Al1 N1, iron on the aluminum site (Fe_Al), charge +1, spin 2, about C3v symmetry, nucleus: Fe with 4 N at 1.89 to 1.91 Å, part of the defect and with the most spin; HSE06 (remark: transition-metal guests' couplings missed their lab check; the orbital term is left out, and may be large); isotropic component of the ⁵⁷Fe A tensor -13.0 MHz; anisotropic ⁵⁷Fe hyperfine coupling constant b (A∥ = a + 2b) -2.87 MHz
cation-codoped polar orthorhombic ZrO2 containing Ca (6.25% of cation sites) and Nb (12.5% of cation sites), fully relaxed (zero stress), one Zr26Nb4Ca2O64 SQS realization, single ferroelectric domain, Voigt axes 1 ∥ long lattice vector and 3 ∥ P counted from fluorite; LDA (remark: not checked against measurements); stiffness matrix element C44 79 GPa; stiffness matrix element C55 83 GPa; stiffness matrix element C66 117 GPa
amorphous-phase As2Se3, reaction As-Se + NH3 → As-NH2 + H-Se of one molecule with one As-Se bond, a single typical 2.5 Å bond between the attacked As (bound to 3 Se) and the leaving Se (bound to 2 As, bond angle 88°); PBE0-D3(BJ) on r2SCAN+rVV10 geometries (remark: barely checked against measurements; a learned potential made the glass; probably about 0.2 eV too low, to judge by coupled cluster on molecules; the attacked bond doesn't fully break); E(TS) − E(free molecule) − E(empty glass) 1.34 eV; E_TS − E(lowest state of the molecule beside the bond) 1.42 eV
amorphous In-Ga oxide (In:Ga = 1:1), O atom (bonded to 2 In and 1 Ga; 3.12 Å from the defect) at an O vacancy (charge +2; the missing O was bonded to 1 In and 2 Ga; nearest metals Ga at 2.1 Å, In at 2.3 Å, Ga at 2.4 Å, Ga at 3.0 Å and In at 3.5 Å); LAK on r2SCAN geometries (remark: such values missed their lab check; a learned potential made the glass); NQCC C_Q for ¹⁷O 5.40 MHz
β-phase Ga2O3(010) surface after hydroxylation, with areal densities of 5.8 nm⁻² for terminal OH and 5.8 nm⁻² for bridging OH, reaction O-GaCl2* + H2O → O-GaCl(OH)* + HCl (co-reactant's ligand exchange; following O-H* + GaCl3 → O-GaCl2* + HCl; the grafted Ga is bonded to one O and two OH of the surface), surface cell area 1.37 nm²; RPBE//r2SCAN+rVV10 (remark: not checked against measurements); E_ads of the unreacted molecule (negative = bound) -0.19 eV; reaction energy with both reactants and products at infinite separation 0.21 eV; energy of the adsorbed products relative to the separated reactants, before desorption 0.07 eV; energy cost of desorbing the gaseous product from the surface 0.14 eV
otherwise clean 2×2 reconstruction of the InP(111)A face, reaction C2H5* → H* + C2H4(g) (β-hydride elimination; the group's β H atom goes to a surface P atom that is bonded to its site) at two bonded surface atoms (In-C2H5 and bare P), surface cell area 1.80 nm²; rev-vdW-DF2//r2SCAN+rVV10 (remark: not checked against measurements; its electronic state is in doubt); forward reaction barrier, E_a,fwd 1.24 eV
gaseous BaH, name: barium monohydride; binary-encounter-Bethe (BEB) theory on Hartree-Fock orbitals with an ωB97M-V threshold (remark: this method missed its lab check; too low, as an outer core shell is left out); maximum total electron ionization cross section σ_max 9.22 Å²
gaseous CrCp(CO)(NO), name: carbonyl(cyclopentadienyl)(nitrosyl)chromium; ωB97M-V without VV10//ωB97X-D3(BJ) (remark: not checked against measurements; spin-contaminated); isotropic static electronic polarizability 17.4 Å^3
m-ZrO2, lead on the zirconium site (Pb_Zr), charge -1, spin 1/2, about C1 symmetry, nucleus: O with 3 Zr at 2.13 to 2.21 Å and 1 Pb at 2.31 Å, 2.31 Å from the atom with the most spin; HSE06 (remark: this charge is never the stable one); ¹⁷O A-tensor eigenvalue of smallest magnitude -55.3 MHz; intermediate-magnitude principal value of the ¹⁷O hyperfine tensor -55.5 MHz; largest-magnitude principal value of the ¹⁷O hyperfine tensor -105 MHz; core-polarization contribution to the ¹⁷O isotropic hyperfine coupling constant 13.4 MHz
amorphous 2:3:1 indium-gallium-zinc oxide, O atom (neighbours Ga at 1.86 Å (which has 5 O), Zn at 2.03 Å (5 O), In at 2.10 Å (6 O); 2.85 Å from the defect) at interstitial H (charge -1; as H on metal; nearest metals Zn at 1.7 Å, Zn at 2.0 Å, In at 2.4 Å, In at 2.8 Å and Ga at 3.6 Å); r2SCAN (remark: such values missed their lab check; a learned potential made the glass; usually not the lowest form at this charge; includes a lasting rearrangement of the glass); NQCC C_Q for ¹⁷O 4.57 MHz; quadrupole asymmetry parameter η 0.38
Al(CH3)2Cl_ads → Al(CH3)Cl_ads + CH3_ads on CuAl2(001) (θ phase, Al termination, 6.8 preadsorbed I/nm²), 1.46 nm² surface supercell; harmonic transition-state theory on optB88-vdW//rev-vdW-DF2 (remark: the same calculation in rev-vdW-DF2 missed its lab check on clean surfaces' barriers; the saddle has no imaginary mode on a rigid slab; the surface itself rearranges; the layer rearranges into a higher form than its reference, and a lower one may exist; may be too fast, as any rise to the separated fragments isn't counted); log10 of the forward rate coefficient in s⁻¹ at 200 °C -3.8; log10 of the forward rate coefficient in s⁻¹ at 300 °C -1.3; log10 of the forward rate coefficient in s⁻¹ at 400 °C 0.5; log10 of the reactive sticking coefficient at 300 °C, neglecting site blocking by the layer -12.5
the first transition state in the aqueous cleavage of the Si-O bond of Si(OH)2-O in the ring Si(OH)2O(SiH2O)4 (a cluster model of SiO2) by OH⁻ with N(CH3)4⁺, 3 further explicit waters, etchant at 1 mol/L, its parts already together, associative path; at this point: Si-O forms and H transfer; ωB97M-V/SMD//B3LYP-D4; Si-O WBO (bond to leaving group) 0.63; charge of the central Si in Knizia's intrinsic atomic orbital scheme 1.89 e; intrinsic atomic orbital (IAO) charge of the departing oxygen -1.02 e; Si-O WBO (bond being formed) 0.19
amorphous In-Ga-Zn oxide (In:Ga:Zn = 4:1:1), O atom (bonded to 3 In and 1 Ga; 2.53 Å from the defect) at an O vacancy (charge +2; the missing O was bonded to 2 In, 1 Ga and 1 Zn; nearest metals Zn at 2.2 Å, Ga at 2.3 Å, In at 2.5 Å, In at 2.5 Å and Ga at 3.2 Å); LAK on r2SCAN geometries (remark: such values missed their lab check; a learned potential made the glass; includes a lasting rearrangement of the glass); NQCC C_Q for ¹⁷O 2.54 MHz
hydroxylated monoclinic HfO2(-111), with 2.3 terminal OH, 2.3 bridging OH and 2.3 H2O per nm², one impact of a neutral 25 eV Ar atom, incident along the normal, on a line that passes 1.16 Å from H 0.2 Å above the top and 1.18 Å from O 0.3 Å below the top, slab at 0 K, depths below the host's highest atom, negative above it; r2SCAN molecular dynamics (remark: one trajectory, not a mean); shortest projectile–atom distance in the 42.1 fs snapshot 2.18 Å; shortest projectile–atom distance in the 51.6 fs snapshot 2.09 Å; shortest projectile–atom distance in the 59.4 fs snapshot 1.96 Å; shortest projectile–atom distance in the 71.3 fs snapshot 2.08 Å; shortest projectile–atom distance in the 97.1 fs snapshot 2.77 Å; shortest projectile–atom distance in the 107.7 fs snapshot 3.27 Å
amorphous ZrF4 model, reaction Zr* + 4 F* + 4 SiI4(g) → Zr vacancy + ZrI4(g) + 4 SiFI3(g) at a top Zr atom (originally bonded to 6 F), surface unit cell of 1.39 nm²; rev-vdW-DF2//r2SCAN+rVV10 (remark: r2SCAN+rVV10 missed its lab check on which materials etch; one site of one small amorphous model); overall reaction energy per removed atom 1.71 eV
amorphous GaZnO_x (Ga/Zn = 1/5), Zn atom (bonded to 4 O; 3.59 Å from the defect) at an O vacancy holding one H (charge +1; as H on metal; the missing O was bonded to 1 Ga and 2 Zn; nearest metals Ga at 1.7 Å, Zn at 1.9 Å, Zn at 2.1 Å, Ga at 3.2 Å and Zn at 3.2 Å); LAK on r2SCAN geometries (remark: such values missed their lab check; a learned potential made the glass); ⁶⁷Zn NMR quadrupolar coupling parameter C_Q 32.9 MHz
C2H4* → 2 CH2* on Al/Ru-terminated RuAl(110); r2SCAN+rVV10//rev-vdW-DF2 (remark: not checked against measurements; the slab's lower magnetic state isn't used); Δ_rE for separately adsorbed species 0.16 eV
bixbyite In2O3 (space group Ia-3), As on O's site, net spin 1 μB at charge +2 and 0 μB at charge +1; HISS (remark: it has rearranged away from the named sites; one charge is never the lowest (negative U); such values missed their lab check); classical (Franck-Condon) emission energy for radiative electron capture at charge +2 0.66 eV; Franck-Condon photoionization energy for electron release from charge +1 2.44 eV
bare 4H-SiC(11-20), surface Si atom (bonded to 3 C, and to Cl of the adsorbate; 0.1 Å below the adsorbate-free surface's top heavy atom) beside reacted SiMe3Cl (split into C2H6ClSi (on C and Si) and CH3 (on Si)), coverage 0.93 per nm²; r2SCAN ΔSCF on r2SCAN+rVV10 geometries (remark: its lab check passed, but had no case like this; other products may be lower); binding energy E_b of the silicon 2p3/2 level with respect to the vacuum level of the surface without adsorbates (calibrated to one measured line) 105.85 eV; silicon 2p3/2 core-electron binding energy shift (ΔCEBE) from the same level in the substrate 0.32 eV; initial-state contribution to the Si 2p3/2 core-level shift relative to the substrate peak 0.19 eV; Si 2p3/2 final-state shift vs. the substrate line 0.13 eV
Ru1 Si1 (space group Pm-3m), Be impurity, chemical potentials bounded by the elemental phases or spontaneous vacancy formation, competing compounds not considered; r2SCAN (remark: this method missed its lab check; may not be converged with the cell's size; this route is in doubt); activation energy for Si-vacancy-mediated diffusion at equilibrium under Ru-rich conditions, referenced to the most stable site 2.40 eV; equilibrium activation energy Q for diffusion via Si vacancies in the Si-rich limit, measured from its lowest-energy site 2.67 eV
oxidation of the Si-H bond of SiH2(GeH3)-H (SiGe cluster model) by H2O2(aq) with HCl(aq), 1 mol dm⁻³ preassociated etchant, 3 further water molecules treated explicitly, oxidation in one elementary step; B3LYP-D4/C-PCM (remark: this method missed its lab check); ΔG at 25 °C from the lower to the upper of the two points defining the ωB97M-V barrier 114.4 kJ mol⁻¹
orthorhombic Sb2Se3, molybdenum interstitial (Mo_i), best-case growth conditions for incorporation, μ_Mo = -1.3 eV with the elemental standard state as zero; r2SCAN+rVV10 with HSE06 band edges (remark: a lower state may be missing; an unsure finite-size correction; not checked against measurements); defect formation energy at the valence band maximum (q = +6) -0.88 eV
Zn substituting for Hf near the a-HfO2/a-In3GaZn2O8 interface, at a depth of 0.1 Å in amorphous In3GaZn2O8 from interface 1, 6-fold coordinated by O; TASK (remark: one site in one model; a metastable level in HSE06; the glass itself may hold the carrier; involves a charge at which the stack's own anions bond to each other; the same calculation in HSE06 missed its lab check); (0/-1) charge transition level above the a-In3GaZn2O8 VBM 0.57 eV
the reaction CH3NH2* → CH3* + NH2* on Si-terminated Mo5Si3(110); rev-vdW-DF2 (remark: this method missed its lab check; only an estimate, as no saddle converged); transition-state energy relative to the adsorbed reactant 1.47 eV; saddle-point energy with respect to the gaseous reactant 0.38 eV
a single Mn adatom on monolayer MoS2 under 3% of biaxial tension; rev-vdW-DF2 (remark: the same calculation in r2SCAN+rVV10 missed its lab check on barriers; assumes that the spin changes freely along the path; functionals disagree on its spin); lowest hopping diffusion barrier 0.599 eV
amorphous In-Ga-Zn oxide (In:Ga:Zn = 5:1:3), In atom (bonded to 6 O; 3.55 Å from the defect) at an O vacancy holding one H (charge -1; as H on metal; the missing O was bonded to 2 In, 1 Ga and 1 Zn; nearest metals Ga at 1.8 Å, In at 2.1 Å, In at 2.2 Å, Zn at 2.2 Å and In at 3.5 Å); HSE06 on r2SCAN geometries (remark: such values missed their lab check, which had only other elements; a learned potential made the glass; it may ionize in a larger cell; metals trap two of the electrons, and in HSE06 such forms are almost never as stable as charge +1); ¹¹⁵In nuclear quadrupole coupling constant (C_Q) -107 MHz
Ru atom inserted into amorphous As2Se3, ε_F = E_g/2, referenced to the VBM; DD-PBE0 on r2SCAN geometries (remark: the same calculation in r2SCAN missed its lab check; a learned potential made the glass; the guest binds to a flaw of the glass in some cells); energetically favoured charge state 0.00 e
Si substituting for Ru at the coincidence interface of RuAl(110) with Si-terminated 3C-SiC(111), one solute per 1.64 nm² of interface, lattice-matched at 13:20 surface cells with a 16.1° twist, mismatch strain of 0.8% and -1.3% taken up by SiC; r2SCAN (remark: not checked against measurements; an idealized interface, with no sites tried inside the SiC; the host has moments that may be an artifact; includes a transfer of charge that parted faces wouldn't have); segregation energy at the SiC fracture surface relative to substitutional solute in bulk RuAl (negative if favourable) -1.01 eV
second transition state in the aqueous cleavage of the Si-O bond of Si(OH)3-OH by acid hydrolysis with H3O⁺, 2 further explicit waters, etchant at 1 mol/L, associative path; at this point: Si-O breaks and H transfer; ωB97M-V/SMD//B3LYP-D4; Si-O WBO (bond to leaving group) 0.28; charge of the central Si in Knizia's intrinsic atomic orbital scheme 1.91 e; intrinsic atomic orbital (IAO) charge of the departing oxygen -0.69 e
solid Os(C5H4Br)(C5H5) (C5H4Br has SMILES Brc1ccc[cH-]1), molecular solid, P21/m, 2 f.u. per primitive cell, assumed isostructural with the ruthenium analogue; r2SCAN+rVV10//rev-vdW-DF2 (remark: the same calculation in rev-vdW-DF2 missed its lab check on differences between like compounds); energy of sublimation in the static-lattice approximation 106.8 kJ mol⁻¹; enthalpy change on sublimation at 298 K 101.3 kJ mol⁻¹
Mg at the coincidence-site-lattice interface Ru(0001)/bcc Ta(110), most stable solute site, one solute atom every 0.76 nm², 6:5 match of surface cells, rotated 19.5°, Ta strained 0.2% and -1.8% in-plane; r2SCAN (remark: an idealized interface, with no sites tried inside the Ta); r_min(Mg–Ru) measured from the solute 2.63 Å; Bader partial charge of the Mg impurity atom 1.60 e; Mg solute Voronoi volume 14.2 Å^3
bare Al(111), surface Al atom (bonded to 8 Al, and to O of the adsorbate; 0.2 Å above the adsorbate-free surface's top heavy atom; one of 2 alike) beside intact adsorbed RuO4, coverage 0.91 per nm²; r2SCAN+rVV10 (remark: at best metastable, as a reacted form is lower); Al-Al bond length (min) 2.76 Å; longest Al–Al bond length 3.00 Å; distance from surface Al to the bonded O atom of the adsorbate 1.74 Å